Computed values

KMgAuSe2 (P2/c), neutral Mg interstitial, 30-atom cell by vdW-DF2 => theoretical maximum gap around the Fermi energy 1.678 eV, theoretical electronic gap between occupied and empty levels 1.678 eV
PdAu3Cu2In3 (P-62m), (10-10) surface, 6.6 Å film by r2SCAN => surface energy σ 1.0 J m⁻²
Hf1 Ni1 Sc1 (No. 62) by PET-OMat-S (machine-learned potential) => bulk elastic modulus 97 GPa
B1 Pt3 (No. 182), carbon replacing boron (CB), on 1 of 6 sublattice sites by PET-OMat-S (machine-learned potential) => ΔE_sub 2.1 eV